First-principles data

[r²SCAN] La-Ru compound La2Ru (space group #62) (remark: metallic, and in good metals electrons carry most of the heat): bulk over shear modulus = 2.68, longitudinal sound speed = 3.07 km/s, transverse sound speed = 1.53 km/s, mean sound speed = 1.72 km/s, Debye temperature = 169 K, minimum lattice thermal conductivity = 0.37 W/(m K)
[r²SCAN] CaIrSb2 (space group P4/nmm) (remark: metallic, and in good metals electrons carry most of the heat): bulk over shear modulus = 1.78, longitudinal sound speed = 3.69 km/s, transverse sound speed = 2.09 km/s, mean sound speed = 2.32 km/s, Debye temperature = 241 K, minimum lattice thermal conductivity = 0.53 W/(m K)